Simulation summary

| Crystal | Case | Method | Result |
|---|---|---|---|
| first intermediate in the aqueous cleavage of the Si-Si bond of Si(OH)F-Si on an edge of a ten-atom cage cut from silicon and capped with H, as on a (100) face (a cluster model of silicon) by HF with H3O⁺ | 3 further explicit waters, etchant at 1 mol/L, its parts already together, associative path; at this point: adduct | ωB97M-V/SMD//B3LYP-D4 | Si-Si Wiberg bond order (bond to the leaving group) 0.93; intrinsic atomic orbital charge on the central Si 1.14 e; intrinsic atomic orbital charge on the leaving Si 0.00 e |
| second transition state in the aqueous cleavage of the Si-Si bond of SiH(OSiH3)2-SiH3 (a cluster model of silicon's native oxide) by HF with H3O⁺ | 3 further explicit waters, etchant at 1 mol/L, its parts already together, associative path; at this point: Si-Si breaks and H transfer | ωB97M-V/SMD//B3LYP-D4 | Si-Si Wiberg bond order (bond to the leaving group) 0.20; intrinsic atomic orbital charge on the central Si 1.66 e; intrinsic atomic orbital charge on the leaving Si -0.24 e |
| the intermediate in the aqueous cleavage of the Si-Si bond of Si(SiH3)(OH)2-SiH3 (a cluster model of silicon) by HF | 2 further explicit waters, etchant at 1 mol/L, associative path; at this point: adduct | ωB97M-V/SMD//B3LYP-D4 | Si-Si Wiberg bond order (bond to the leaving group) 0.91; intrinsic atomic orbital charge on the central Si 1.14 e; intrinsic atomic orbital charge on the leaving Si 0.30 e; Si-F Wiberg bond order (new bond) 0.40 |
| second transition state of OH⁻-induced Si-Si bond cleavage in the Si cluster model SiH(SiH3)2-SiH3 in aqueous solution | no further explicit waters, etchant at 1 mol/L, associative path; at this point: Si-Si breaks | ωB97M-V/SMD//B3LYP-D4 | Si-Si Wiberg bond order (bond to the leaving group) 0.52; intrinsic atomic orbital charge on the central Si 0.59 e; intrinsic atomic orbital charge on the leaving Si -0.02 e |
| transition state in the aqueous oxidation of the Si-Si bond of SiH(OSiH3)2-SiH3 (a cluster model of silicon's native oxide) by H2O2 with HF | 3 further explicit waters, etchant at 1 mol/L, its parts already together, one-step oxidation; at this point: 2 Si-O bonds form, Si-Si breaks, O-O breaks and 4 H transfers | ωB97M-V/SMD//B3LYP-D4 | Si-Si Wiberg bond order (bond to the leaving group) 0.71; intrinsic atomic orbital charge on the central Si 1.33 e; intrinsic atomic orbital charge on the leaving Si 0.29 e; Si-O Wiberg bond order (forming bond) 0.51 |
| second transition state in the aqueous cleavage of the Si-Si bond of SiH2-SiH2 in the ring SiH2(SiH2)4 (a cluster model of amorphous silicon) by OH⁻ | 3 further explicit waters, etchant at 1 mol/L, associative path; at this point: Si-Si breaks | ωB97M-V/SMD//B3LYP-D4 | Si-Si Wiberg bond order (bond to the leaving group) 0.74; intrinsic atomic orbital charge on the central Si 0.60 e; intrinsic atomic orbital charge on the leaving Si 0.01 e |
| second intermediate in the aqueous cleavage of the Si-Si bond of SiF3-Si(SiH3)(GeH3)2 (a cluster model of SiGe) by HF2⁻ | 3 further explicit waters, etchant at 1 mol/L, associative path; at this point: adduct | ωB97M-V/SMD//B3LYP-D4 | Si-Si Wiberg bond order (bond to the leaving group) 0.74; intrinsic atomic orbital charge on the central Si 1.75 e; intrinsic atomic orbital charge on the leaving Si -0.18 e |
| first transition state in the aqueous cleavage of the Si-Si bond of Si(OH)3-Si(OH)3 (a cluster model of silicon) by water | 3 further explicit waters, in pure water, associative path; at this point: Si-O forms and 2 H transfers | ωB97M-V/SMD//B3LYP-D4 | Si-Si Wiberg bond order (bond to the leaving group) 0.79; intrinsic atomic orbital charge on the central Si 1.44 e; intrinsic atomic orbital charge on the leaving Si 1.42 e; Si-O Wiberg bond order (forming bond) 0.47 |